A C atom (bonded to 3 H and C; 2.5 Å above the adsorbate-free surface's top heavy atom) of intact adsorbed acetone on bare TiSi2 (001) substrate (C54 phase) (surface coverage 0.64 nm⁻²) was studied in RPBE ΔSCF on r²SCAN+rVV10 geometries (remark: its lab check passed, but had no case like this; the thin slab distorts; the surface is metastable, as it has a lower form), where its core-level C 1s binding energy (from the Fermi level, calibrated to one measured line) equals 285.25 eV.

The etch step (*O)2Si(CH3)2 + HF(g) + NH3(g) → (*O)SiF(CH3)2 + *OH + NH3(g) (HF breaking the Si-O back bond, with NH3 as the proton's relay) on amorphous SiO2 with 4.1 Si-CH3 per nm² (at the Si that starts bonded to O at 1.64, O at 1.65, C at 1.84 and C at 1.85 Å, whose 1.64 Å bond breaks, 1.45 nm² cell) was studied in r²SCAN+rVV10 (remark: one patch of a glass that a learned potential made; one site of one small amorphous model), where its highest occupied level of the slab (before the step, relative to vacuum) equals -7.25 eV and its lowest unoccupied level of the slab (before the step, relative to vacuum) equals -1.11 eV.

gaseous ZnCl(OSiMe3) was studied in PBE0-D3(BJ), where its Zn-Cl distance (centre to ligand) equals 2.063 Å, its Zn-O distance (centre to ligand) equals 1.740 Å, its intrinsic atomic orbital charge on the central Zn equals 1.40 e and its Bader charge on the central Zn equals 1.19 e.

Within PBEsol, the Σ55 (756)[11-2] symmetric tilt grain boundary in bcc Mo (remark: not checked against measurements) is found to have a work of separation of 4.75 J/m².